Relaxed structures from a DFT study of these cases:
- a Ge dangling bond (backed by three Si) with added OH near the interface of SiO2 on relaxed Si0.75Ge0.25(001)
- a Ge dangling bond (backed by three Si) near the interface of SiO2 on relaxed Si0.75Ge0.25(001)

They can include metastable forms and reference structures, such as a clean host or a free molecule. Learned potentials proposed many of the starting structures, and made any amorphous part.

A periodic cell (Ge24H4O73Si112, charge -2), relaxed in r2SCAN:
213
Lattice="10.9898 0 0 0 10.9898 0 0.0872 0.6446 30.3031" pbc="T T T"
O 10.606 5.221 0.109
H 3.706 8.385 0.064
O 10.929 0.387 0.31
O 3.547 0.047 0.394
Ge 1.721 7.249 0.532
O 5.305 9.17 0.477
Ge 6.642 1.231 0.566
Si 4.701 4.718 0.74
Si 6.571 6.292 0.746
Si 9.888 10.206 0.815
Si 0.965 1.551 0.862
Si 9.488 4.366 0.924
Si 2.761 0.432 1.827
Si 5.801 8.262 1.786
Si 2.891 5.689 1.935
Si 0.148 8.519 1.937
Si 5.613 2.925 1.968
Si 8.229 0.221 2.081
Si 10.829 2.981 2.222
Si 8.213 5.692 2.282
Si 1.583 9.848 3.243
Si 4.16 1.638 3.297
Si 1.457 4.345 3.309
Si 4.223 7.135 3.25
Si 9.711 7.177 3.337
Si 6.969 9.689 3.316
Si 9.54 1.566 3.522
Si 6.947 4.173 3.497
Ge 5.508 0.127 4.625
Ge 0.072 0.131 4.68
Si 2.808 2.983 4.684
Ge 5.499 5.649 4.697
Ge 0.057 5.715 4.697
Si 2.874 8.473 4.652
Si 8.36 8.458 4.745
Si 8.284 2.922 4.909
Ge 1.445 1.589 6.091
Si 4.125 4.303 6.133
Ge 1.476 7.122 6.095
Ge 6.953 7.056 6.097
Si 4.162 9.793 6.1
Ge 6.878 1.506 6.166
Si 9.683 4.328 6.154
Si 9.683 9.789 6.151
Si 2.811 0.165 7.465
Si 0.046 2.949 7.479
Si 5.49 2.934 7.49
Si 2.793 5.677 7.479
Si 8.306 5.666 7.496
Si 0.041 8.437 7.5
Si 5.529 8.445 7.452
Si 8.317 11.139 7.503
Si 4.132 1.568 8.838
Si 9.656 1.578 8.825
Si 1.441 4.287 8.822
Si 6.932 4.269 8.82
Si 4.149 7.085 8.804
Si 9.638 7.073 8.836
Si 1.454 9.781 8.834
Si 6.93 9.773 8.819
Si 8.306 2.929 10.184
Si 2.797 2.95 10.183
Ge 10.989 5.625 10.184
Ge 5.502 5.653 10.166
Si 2.812 8.424 10.195
Si 8.276 8.433 10.175
Ge 5.521 11.148 10.191
Ge 0.038 11.155 10.2
Ge 1.447 1.599 11.622
Ge 6.938 1.583 11.617
Si 4.129 4.287 11.583
Si 9.624 4.257 11.61
Ge 1.423 7.021 11.586
Ge 6.905 7.061 11.588
Si 4.156 9.768 11.595
Si 9.613 9.771 11.559
Si 8.263 5.635 12.93
Si 10.944 8.383 12.881
Si 2.843 11.159 12.945
Si 5.525 2.999 12.95
Si 11.012 2.955 13.001
Si 2.765 5.588 12.978
Si 5.482 8.405 12.974
Si 8.313 11.137 12.962
Si 1.357 9.763 14.13
Si 4.232 1.588 14.291
Si 9.637 1.579 14.323
Si 4.055 7.034 14.3
Si 9.629 6.971 14.275
Si 6.951 9.724 14.281
Si 1.423 4.252 14.423
Si 6.855 4.392 14.351
Si 8.259 2.999 15.62
Si 2.62 8.403 15.557
Si 8.316 8.358 15.646
Ge 0.055 11.121 15.626
Si 2.8 2.809 15.744
Ge 5.656 11.155 15.65
Ge 11.031 5.712 15.797
Ge 5.438 5.798 15.785
Ge 3.724 10.13 16.7
Si 1.984 0.803 16.843
Si 10.098 9.323 16.842
Si 7.085 1.562 17
Si 0.858 7.682 16.965
Si 4.173 4.221 17.072
Si 6.86 7.237 17.136
Ge 9.715 4.131 17.161
H 10.716 3.075 17.648
O 8.324 0.96 17.94
O 7.491 6.121 18.141
O 3.245 5.041 18.211
O 6.285 8.386 18.191
H 3.906 9.73 18.155
Si 5.441 2.613 18.259
O 9.704 9.746 18.404
O 1.817 0.658 18.52
O 1.086 7.575 18.628
O 4.318 1.492 18.708
Si 8.704 5.402 18.921
Si 8.816 10.917 19.072
O 0.832 5.088 19.342
Si 2.872 1.488 19.425
O 2.196 2.936 19.435
Si 2.327 4.511 19.432
O 9.723 6.567 19.456
O 6.057 3.132 19.675
Si 0.335 6.594 19.667
Si 6.435 9.049 19.656
O 7.462 10.289 19.707
O 9.703 0.678 20.224
O 4.987 9.581 20.197
O 8.051 4.723 20.258
Si 6.593 4.205 20.731
O 5.507 5.401 20.834
O 6.962 7.973 20.769
O 2.933 4.91 20.872
O 3.763 7.374 20.889
O 3.116 1.04 20.953
O 0.72 6.917 21.203
Si 4.084 5.88 21.41
Si 4.171 8.85 21.398
Si 10.245 11.276 21.701
O 2.848 9.637 21.866
O 9.948 9.699 21.876
O 0.837 0.471 21.989
O 6.732 3.456 22.148
Si 2.424 11.185 22.133
Si 6.715 8.013 22.372
O 5.243 8.667 22.626
O 9.417 1.103 22.82
Si 0.413 6.625 22.756
O 6.838 6.518 22.947
O 4.034 5.84 23.022
O 10.898 5.13 23.128
O 7.813 8.901 23.141
O 10.105 7.477 23.167
Si 9.422 8.915 23.176
O 2.981 0.579 23.6
O 1.733 6.956 23.642
O 4.962 2.234 23.74
Si 6.317 3.091 23.659
Si 9.027 1.817 24.216
O 7.463 2.152 24.267
Si 3.089 6.302 24.255
O 9.886 3.153 24.353
Si 10.011 4.743 24.436
Si 7.016 5.861 24.416
O 6.172 4.478 24.492
O 9.865 9.568 24.549
Si 3.934 1.375 24.645
O 8.57 5.467 24.551
O 2.779 5.002 25.144
O 3.872 7.386 25.161
O 9.31 0.907 25.509
O 3.014 2.418 25.458
O 6.471 6.941 25.502
O 4.699 11.427 25.733
O 10.804 5.139 25.776
Si 10.029 10.498 25.823
O 0.626 10.702 26.021
Si 3.14 3.843 26.199
Si 5.105 7.51 26.217
O 5.207 9.052 26.694
O 4.585 4.037 26.89
O 9.374 9.814 27.133
Si 4.489 10.47 27.054
O 2.895 10.297 27.213
O 2.124 3.879 27.423
Si 10.541 5.103 27.367
Si 1.418 10.859 27.428
O 4.848 6.577 27.506
O 9.046 5.625 27.709
O 1.344 1.419 27.823
O 10.686 3.586 27.961
Si 5.123 5.062 28.025
O 0.633 6.133 28.003
O 6.692 4.7 28.134
Si 1.156 2.939 28.289
O 0.613 9.98 28.516
O 5.058 11.087 28.454
Si 10.043 9.518 28.582
Si 7.931 5.428 28.866
O 10.059 7.963 28.964
Si 0.286 6.948 29.371
O 4.425 4.916 29.472
O 7.365 6.817 29.516
H 7.443 2.386 29.627
O 9.252 10.331 29.723
O 1.54 3.043 29.84
O 2.984 8.842 29.876
O 8.541 4.481 30.043
Si 5.095 11.272 30.103

A periodic cell (Ge24H4O73Si112, charge -2), relaxed in r2SCAN:
213
Lattice="10.9898 0 0 0 10.9898 0 0.0872 0.6446 30.3031" pbc="T T T"
O 10.61 5.221 0.1
H 2.941 9.15 0.09
O 10.946 0.366 0.318
O 5.508 9.2 0.418
O 3.557 10.887 0.43
Ge 6.63 1.266 0.567
Ge 1.686 7.253 0.574
Si 4.69 4.724 0.737
Si 6.567 6.282 0.745
Si 9.876 10.207 0.818
Si 0.985 1.531 0.86
Si 9.499 4.358 0.917
Si 5.798 8.263 1.747
Si 2.772 0.405 1.846
Si 2.878 5.685 1.939
Si 5.599 2.939 1.974
Si 0.115 8.516 1.958
Si 8.211 0.225 2.076
Si 10.839 2.967 2.212
Si 8.216 5.678 2.275
Si 4.21 7.151 3.228
Si 4.167 1.629 3.3
Si 1.455 4.334 3.31
Si 6.962 9.674 3.308
Si 1.564 9.845 3.258
Si 9.695 7.164 3.352
Si 9.53 1.567 3.513
Si 6.939 4.18 3.5
Ge 5.512 0.116 4.624
Ge 0.054 0.136 4.684
Si 2.805 2.972 4.683
Ge 0.054 5.704 4.699
Ge 5.489 5.666 4.684
Si 2.866 8.47 4.653
Si 8.351 8.458 4.75
Si 8.278 2.922 4.905
Ge 1.439 1.586 6.092
Si 4.124 4.304 6.123
Ge 1.471 7.116 6.094
Ge 6.944 7.056 6.098
Si 4.157 9.791 6.099
Ge 6.875 1.503 6.163
Si 9.676 4.323 6.155
Si 9.676 9.786 6.154
Si 2.806 0.163 7.464
Si 0.041 2.946 7.48
Si 5.487 2.935 7.483
Si 2.791 5.672 7.475
Si 8.299 5.665 7.494
Si 0.037 8.434 7.499
Si 5.523 8.445 7.453
Si 8.311 11.137 7.504
Si 4.127 1.57 8.833
Si 9.651 1.575 8.826
Si 1.437 4.285 8.82
Si 6.927 4.267 8.818
Si 4.144 7.082 8.803
Si 9.632 7.072 8.834
Si 1.45 9.778 8.834
Si 6.923 9.773 8.819
Si 2.793 2.949 10.181
Si 8.301 2.928 10.182
Ge 10.985 5.624 10.181
Ge 5.498 5.651 10.164
Si 2.808 8.422 10.194
Si 8.271 8.432 10.173
Ge 5.516 11.15 10.189
Ge 0.034 11.153 10.199
Ge 1.443 1.598 11.619
Ge 6.933 1.583 11.615
Si 4.125 4.286 11.581
Si 9.62 4.256 11.607
Ge 1.418 7.02 11.584
Ge 6.901 7.059 11.586
Si 4.152 9.768 11.592
Si 9.608 9.77 11.557
Si 5.521 2.999 12.948
Si 8.26 5.634 12.927
Si 10.94 8.382 12.878
Si 2.839 11.159 12.942
Si 11.008 2.954 12.998
Si 2.761 5.587 12.975
Si 5.478 8.405 12.971
Si 8.308 11.137 12.959
Si 1.353 9.763 14.126
Si 4.228 1.588 14.288
Si 9.633 1.579 14.319
Si 6.852 4.391 14.349
Si 4.052 7.034 14.296
Si 9.625 6.97 14.272
Si 6.947 9.724 14.278
Si 1.42 4.251 14.42
Si 8.256 2.999 15.618
Si 2.617 8.403 15.554
Si 8.312 8.357 15.642
Ge 0.051 11.121 15.622
Ge 5.652 11.154 15.647
Si 2.797 2.81 15.742
Ge 11.027 5.711 15.793
Ge 5.435 5.798 15.782
Ge 3.72 10.13 16.697
Si 1.98 0.803 16.839
Si 10.095 9.322 16.838
Si 7.081 1.562 16.996
Si 0.855 7.681 16.96
Si 4.17 4.223 17.072
Si 6.858 7.237 17.132
Ge 9.712 4.131 17.159
H 10.713 3.076 17.649
O 8.319 0.957 17.935
O 7.489 6.123 18.139
O 3.244 5.041 18.214
O 6.281 8.386 18.186
H 3.902 9.73 18.152
Si 5.44 2.614 18.257
O 9.701 9.745 18.401
O 1.813 0.659 18.516
O 1.084 7.575 18.623
O 4.315 1.494 18.701
Si 8.703 5.403 18.918
Si 8.812 10.915 19.067
O 0.832 5.09 19.345
Si 2.87 1.488 19.42
O 2.194 2.936 19.435
Si 2.326 4.511 19.434
O 9.722 6.567 19.456
O 6.055 3.128 19.676
Si 0.333 6.596 19.665
Si 6.432 9.047 19.651
O 7.46 10.285 19.705
O 9.699 0.68 20.218
O 4.984 9.579 20.194
O 8.05 4.721 20.254
Si 6.594 4.201 20.73
O 5.506 5.394 20.838
O 6.957 7.967 20.763
O 3.117 1.037 20.946
O 2.932 4.907 20.875
O 3.762 7.37 20.889
O 0.72 6.926 21.2
Si 4.084 5.877 21.412
Si 4.169 8.848 21.395
Si 10.244 11.278 21.692
O 2.848 9.636 21.866
O 9.946 9.701 21.868
O 0.836 0.472 21.979
O 6.741 3.451 22.148
Si 2.423 11.186 22.126
Si 6.713 8.009 22.366
O 5.242 8.665 22.623
O 9.419 1.104 22.814
Si 0.419 6.637 22.754
O 6.838 6.516 22.945
O 4.036 5.84 23.024
O 10.908 5.142 23.13
O 7.811 8.899 23.131
O 10.111 7.487 23.169
Si 9.419 8.92 23.169
O 2.977 0.588 23.593
O 1.741 6.97 23.638
O 4.966 2.236 23.737
Si 6.325 3.088 23.659
Si 9.033 1.821 24.209
O 7.465 2.14 24.269
O 9.878 3.167 24.33
Si 3.092 6.312 24.255
Si 10.015 4.753 24.433
Si 7.021 5.863 24.416
O 6.188 4.474 24.494
O 9.848 9.579 24.542
Si 3.93 1.381 24.637
O 8.579 5.485 24.553
O 2.775 5.016 25.148
O 3.877 7.395 25.16
O 3.014 2.43 25.448
O 9.342 0.925 25.507
O 6.473 6.943 25.501
O 4.684 11.428 25.727
O 10.809 5.128 25.779
Si 10.038 10.503 25.815
O 0.641 10.676 26.006
Si 3.141 3.851 26.195
Si 5.109 7.516 26.217
O 5.213 9.059 26.693
O 4.587 4.045 26.884
O 9.381 9.828 27.129
Si 4.495 10.476 27.053
O 2.902 10.291 27.241
O 2.128 3.88 27.422
Si 10.546 5.105 27.369
Si 1.42 10.856 27.416
O 4.849 6.583 27.505
O 9.05 5.626 27.707
O 1.336 1.419 27.793
O 10.693 3.592 27.975
Si 5.125 5.066 28.022
O 0.639 6.14 28
O 6.693 4.702 28.129
Si 1.162 2.934 28.283
O 5.064 11.114 28.442
O 0.617 9.989 28.515
Si 10.044 9.525 28.578
Si 7.933 5.428 28.863
O 10.061 7.969 28.953
Si 0.288 6.955 29.368
O 4.424 4.915 29.467
O 7.365 6.814 29.515
H 7.437 2.418 29.631
O 9.253 10.336 29.718
O 1.564 3.012 29.832
O 8.548 4.48 30.035
O 3.021 8.887 30.062
Si 5.142 11.261 30.094

A periodic cell (Ge24H4O73Si112), relaxed in r2SCAN:
213
Lattice="10.9898 0 0 0 10.9898 0 0.0872 0.6446 30.3031" pbc="T T T"
O 10.59 5.238 0.112
O 10.921 0.356 0.304
O 3.57 0.008 0.383
O 5.481 9.226 0.431
Ge 6.633 1.255 0.531
Ge 1.656 7.215 0.563
Si 4.675 4.711 0.702
Si 6.545 6.276 0.712
Si 0.956 1.528 0.825
Si 9.854 10.192 0.785
Si 9.472 4.357 0.895
Si 5.783 8.256 1.713
Si 2.757 0.407 1.783
Si 5.594 2.923 1.935
Si 2.864 5.666 1.915
Si 0.086 8.495 1.931
Si 8.194 0.213 2.047
Si 10.812 2.96 2.181
Si 8.186 5.673 2.254
Si 4.196 7.125 3.213
Si 1.54 9.83 3.215
Si 4.149 1.616 3.264
Si 1.427 4.32 3.284
Si 9.67 7.151 3.33
Si 6.943 9.668 3.285
Si 9.517 1.549 3.482
Si 6.914 4.171 3.47
Ge 5.498 0.119 4.604
Si 2.847 8.464 4.634
Ge 0.065 0.139 4.657
Si 2.795 2.962 4.665
Ge 0.039 5.698 4.673
Ge 5.486 5.666 4.672
Si 8.33 8.457 4.738
Si 8.263 2.912 4.879
Ge 6.86 1.493 6.133
Ge 1.43 1.577 6.07
Si 4.119 4.306 6.094
Si 9.669 4.319 6.125
Ge 6.93 7.049 6.08
Ge 1.45 7.101 6.06
Si 4.15 9.79 6.073
Si 9.681 9.793 6.115
Si 5.525 8.443 7.44
Si 2.802 0.171 7.45
Si 0.043 2.945 7.464
Si 5.489 2.931 7.465
Si 2.782 5.682 7.458
Si 8.295 5.67 7.48
Si 0.045 8.436 7.477
Si 8.306 11.145 7.481
Si 4.131 1.567 8.822
Si 9.654 1.571 8.811
Si 1.423 4.297 8.809
Si 6.918 4.273 8.806
Si 4.149 7.073 8.793
Si 9.64 7.067 8.821
Si 1.439 9.79 8.822
Si 6.918 9.78 8.805
Si 8.305 2.934 10.178
Si 2.794 2.953 10.178
Ge 10.996 5.642 10.184
Ge 5.509 5.661 10.164
Si 2.81 8.43 10.188
Si 8.271 8.439 10.172
Ge 0.04 11.167 10.199
Ge 5.532 11.168 10.187
Ge 1.443 1.604 11.614
Ge 6.941 1.588 11.61
Si 4.137 4.295 11.574
Si 9.631 4.269 11.599
Ge 1.426 7.028 11.579
Ge 6.901 7.066 11.58
Si 4.163 9.784 11.578
Si 9.618 9.781 11.552
Si 8.268 5.652 12.933
Si 10.96 8.394 12.885
Si 2.848 11.178 12.943
Si 5.538 3.007 12.954
Si 11.023 2.968 13.005
Si 2.774 5.608 12.98
Si 5.493 8.421 12.973
Si 8.319 11.153 12.967
Si 1.366 9.781 14.132
Si 4.242 1.597 14.292
Si 9.645 1.594 14.328
Si 4.071 7.045 14.305
Si 9.642 6.98 14.278
Si 6.957 9.74 14.284
Si 1.429 4.27 14.429
Si 6.863 4.406 14.354
Si 8.272 3.019 15.627
Si 2.632 8.418 15.556
Si 8.324 8.371 15.642
Ge 0.064 11.138 15.628
Si 2.814 2.826 15.743
Ge 5.662 11.17 15.652
Ge 0.048 5.723 15.806
Ge 5.453 5.809 15.789
Ge 3.734 10.144 16.701
Si 1.996 0.819 16.837
Si 10.103 9.337 16.838
Si 7.091 1.579 16.997
Si 0.865 7.7 16.958
Si 4.187 4.236 17.08
Si 6.873 7.249 17.139
Ge 9.729 4.14 17.177
H 10.736 3.076 17.633
O 8.337 0.957 17.901
O 7.507 6.121 18.122
O 3.252 5.072 18.19
O 6.295 8.396 18.178
H 3.923 9.743 18.152
Si 5.452 2.622 18.272
O 9.707 9.755 18.392
O 1.822 0.674 18.502
O 1.093 7.6 18.61
O 4.321 1.502 18.691
Si 8.713 5.419 18.932
Si 8.816 10.929 19.058
O 0.841 5.116 19.315
Si 2.873 1.509 19.414
O 2.206 2.96 19.384
Si 2.334 4.535 19.416
O 9.733 6.589 19.44
Si 6.435 9.062 19.65
O 6.082 3.128 19.679
Si 0.345 6.618 19.658
O 7.456 10.307 19.68
O 9.701 0.705 20.195
O 4.982 9.589 20.174
O 8.058 4.737 20.259
Si 6.606 4.205 20.744
O 5.511 5.391 20.832
O 6.965 7.988 20.76
O 3.105 1.066 20.938
O 2.94 4.917 20.855
O 3.775 7.378 20.875
O 0.739 6.946 21.185
Si 4.09 5.885 21.405
Si 4.168 8.86 21.381
Si 10.234 11.288 21.673
O 2.843 9.65 21.834
O 9.92 9.712 21.826
O 0.825 0.474 21.961
Si 2.411 11.194 22.108
O 6.754 3.45 22.155
Si 6.709 8.027 22.365
O 5.239 8.688 22.61
Si 0.425 6.659 22.739
O 9.402 1.107 22.794
O 6.819 6.53 22.937
O 4.029 5.845 23.015
O 10.921 5.162 23.108
O 10.107 7.499 23.135
O 7.809 8.909 23.137
Si 9.417 8.933 23.14
O 2.964 0.595 23.573
O 1.741 7.001 23.626
O 4.972 2.234 23.744
Si 6.332 3.085 23.668
Si 9.04 1.83 24.192
Si 3.086 6.329 24.24
O 7.471 2.138 24.285
O 9.878 3.182 24.285
Si 10.015 4.765 24.397
Si 7.021 5.87 24.402
O 6.193 4.478 24.491
O 8.582 5.501 24.525
O 9.884 9.602 24.498
Si 3.908 1.392 24.618
O 2.755 5.039 25.138
O 3.88 7.406 25.147
O 2.988 2.445 25.419
O 9.398 0.946 25.488
O 6.478 6.942 25.5
O 4.622 11.425 25.727
O 10.801 5.13 25.755
Si 10.073 10.512 25.777
O 0.681 10.654 25.993
Si 3.12 3.863 26.168
Si 5.112 7.519 26.2
O 5.212 9.061 26.688
O 4.567 4.05 26.86
Si 4.496 10.474 27.046
O 9.41 9.835 27.092
Si 10.528 5.094 27.336
O 2.911 10.258 27.346
O 2.114 3.882 27.404
Si 1.424 10.855 27.41
O 4.841 6.592 27.497
O 9.037 5.626 27.688
O 1.329 1.415 27.786
O 10.671 3.582 27.948
Si 5.105 5.069 27.993
O 0.62 6.118 27.992
O 6.671 4.697 28.123
Si 1.144 2.937 28.254
O 5.087 11.113 28.428
Si 10.043 9.522 28.545
O 0.627 9.976 28.518
Si 7.916 5.427 28.834
O 10.049 7.969 28.934
Si 0.259 6.941 29.342
O 4.4 4.914 29.444
H 2.733 9.35 29.431
O 7.354 6.814 29.5
H 7.478 2.428 29.631
O 9.24 10.327 29.686
O 1.529 3.02 29.812
O 8.532 4.484 30.016
Si 5.124 11.272 30.069
O 3.05 8.895 30.218

A periodic cell (Ge24H4O73Si112, charge -1, net moment 1 μB), relaxed in r2SCAN:
213
Lattice="10.9898 0 0 0 10.9898 0 0.0872 0.6446 30.3031" pbc="T T T"
O 10.599 5.232 0.12
H 3.692 8.388 0.093
O 10.925 0.38 0.309
O 3.549 0.051 0.395
Ge 1.704 7.239 0.523
O 5.294 9.17 0.485
Ge 6.641 1.224 0.555
Si 4.696 4.712 0.726
Si 6.568 6.281 0.735
Si 0.957 1.548 0.85
Si 9.882 10.197 0.799
Si 9.483 4.362 0.918
Si 2.755 0.433 1.816
Si 5.806 8.253 1.773
Si 2.886 5.684 1.921
Si 0.136 8.509 1.928
Si 5.611 2.917 1.954
Si 8.225 0.214 2.069
Si 10.824 2.977 2.212
Si 8.206 5.684 2.278
Si 4.221 7.121 3.246
Si 1.57 9.839 3.235
Si 4.159 1.631 3.289
Si 1.45 4.338 3.299
Si 9.704 7.167 3.332
Si 6.967 9.685 3.308
Si 9.537 1.558 3.51
Si 6.939 4.167 3.489
Ge 5.508 0.125 4.621
Si 2.871 8.469 4.648
Ge 0.077 0.135 4.675
Si 2.807 2.978 4.681
Ge 5.503 5.649 4.696
Ge 0.056 5.709 4.689
Si 8.356 8.455 4.743
Si 8.281 2.915 4.901
Ge 1.446 1.585 6.085
Si 4.128 4.303 6.124
Si 9.684 4.324 6.143
Ge 1.472 7.112 6.082
Ge 6.952 7.052 6.092
Si 4.164 9.791 6.093
Si 9.689 9.79 6.137
Ge 6.876 1.499 6.156
Si 5.536 8.443 7.449
Si 2.814 0.168 7.461
Si 0.051 2.947 7.475
Si 5.496 2.93 7.483
Si 2.794 5.68 7.474
Si 8.309 5.667 7.492
Si 0.05 8.437 7.492
Si 8.319 11.14 7.496
Si 4.138 1.567 8.835
Si 9.662 1.574 8.822
Si 1.439 4.291 8.82
Si 6.933 4.27 8.816
Si 4.157 7.079 8.803
Si 9.646 7.07 8.833
Si 1.454 9.786 8.831
Si 6.932 9.775 8.816
Si 8.313 2.931 10.184
Si 2.802 2.951 10.184
Ge 10.999 5.633 10.188
Ge 5.513 5.656 10.168
Si 2.818 8.427 10.194
Si 8.281 8.435 10.178
Ge 0.045 11.161 10.202
Ge 5.534 11.156 10.192
Ge 1.452 1.6 11.621
Ge 6.947 1.584 11.616
Si 4.14 4.29 11.582
Si 9.635 4.262 11.607
Ge 1.432 7.024 11.585
Ge 6.91 7.062 11.587
Si 4.167 9.775 11.589
Si 9.623 9.775 11.559
Si 8.273 5.643 12.936
Si 10.96 8.388 12.886
Si 2.853 11.167 12.948
Si 5.539 3.002 12.955
Si 11.024 2.96 13.007
Si 2.777 5.598 12.982
Si 5.495 8.412 12.977
Si 8.323 11.145 12.968
Si 1.369 9.771 14.136
Si 4.245 1.59 14.295
Si 9.649 1.584 14.329
Si 4.071 7.038 14.306
Si 9.644 6.974 14.28
Si 6.961 9.731 14.286
Si 1.433 4.261 14.429
Si 6.867 4.397 14.356
Si 8.273 3.007 15.628
Si 2.634 8.409 15.562
Si 8.327 8.364 15.647
Ge 0.068 11.128 15.632
Si 2.814 2.815 15.746
Ge 5.668 11.162 15.656
Ge 0.052 5.716 15.806
Ge 5.454 5.802 15.79
Ge 3.737 10.136 16.705
Si 1.998 0.809 16.846
Si 10.108 9.329 16.845
Si 7.096 1.57 17.005
Si 0.869 7.69 16.968
Si 4.186 4.226 17.078
Si 6.874 7.242 17.14
Ge 9.73 4.134 17.173
H 10.733 3.074 17.644
O 8.339 0.959 17.927
O 7.507 6.119 18.132
O 3.255 5.055 18.201
O 6.298 8.39 18.188
H 3.924 9.735 18.157
Si 5.452 2.617 18.269
O 9.712 9.75 18.402
O 1.829 0.663 18.517
O 1.098 7.586 18.625
O 4.328 1.495 18.706
Si 8.716 5.41 18.93
Si 8.824 10.922 19.072
O 0.844 5.101 19.33
Si 2.881 1.497 19.426
O 2.209 2.946 19.41
Si 2.338 4.522 19.425
O 9.736 6.578 19.45
O 6.075 3.136 19.677
Si 0.347 6.604 19.668
Si 6.442 9.054 19.657
O 7.466 10.297 19.697
O 9.711 0.687 20.217
O 4.991 9.583 20.189
O 8.061 4.731 20.261
Si 6.603 4.211 20.738
O 5.515 5.404 20.831
O 6.971 7.98 20.768
O 2.945 4.912 20.864
O 3.77 7.377 20.886
O 3.117 1.054 20.953
O 0.733 6.923 21.201
Si 4.092 5.883 21.409
Si 4.176 8.855 21.393
Si 10.248 11.28 21.696
O 2.852 9.644 21.853
O 9.947 9.703 21.86
O 0.839 0.475 21.984
Si 2.426 11.19 22.13
O 6.739 3.46 22.153
Si 6.72 8.019 22.373
O 5.248 8.676 22.621
O 9.414 1.103 22.813
Si 0.422 6.634 22.755
O 6.838 6.523 22.946
O 4.038 5.839 23.02
O 10.91 5.138 23.124
O 7.819 8.905 23.142
O 10.111 7.483 23.158
Si 9.428 8.921 23.166
O 2.985 0.58 23.596
O 1.742 6.966 23.641
O 4.963 2.242 23.743
Si 6.321 3.093 23.663
Si 9.028 1.819 24.208
O 7.463 2.148 24.27
O 9.883 3.159 24.332
Si 3.094 6.305 24.253
Si 10.016 4.746 24.424
Si 7.024 5.865 24.414
O 6.183 4.481 24.496
O 8.58 5.478 24.544
O 9.881 9.579 24.534
Si 3.933 1.378 24.641
O 2.776 5.006 25.141
O 3.882 7.385 25.16
O 9.324 0.916 25.504
O 3.008 2.418 25.455
O 6.482 6.942 25.505
O 4.694 11.429 25.733
O 10.807 5.128 25.772
Si 10.039 10.504 25.811
O 0.635 10.703 26.022
Si 3.136 3.843 26.191
Si 5.114 7.511 26.214
O 5.215 9.052 26.695
O 4.582 4.037 26.883
Si 4.491 10.467 27.047
O 9.377 9.815 27.118
O 2.9 10.284 27.224
O 2.124 3.877 27.42
Si 10.54 5.088 27.358
Si 1.423 10.852 27.428
O 4.857 6.579 27.508
O 9.046 5.612 27.706
O 1.357 1.409 27.836
O 10.686 3.573 27.96
Si 5.12 5.06 28.014
O 0.628 6.117 28.006
O 6.686 4.689 28.139
Si 1.16 2.933 28.282
O 0.611 9.973 28.515
O 5.06 11.083 28.453
Si 10.04 9.514 28.565
Si 7.929 5.417 28.858
O 10.05 7.96 28.954
Si 0.272 6.942 29.36
O 4.418 4.913 29.464
O 7.368 6.808 29.515
H 7.449 2.385 29.625
O 9.247 10.323 29.712
O 1.537 3.045 29.839
O 2.96 8.872 29.91
O 8.539 4.474 30.041
Si 5.092 11.267 30.094
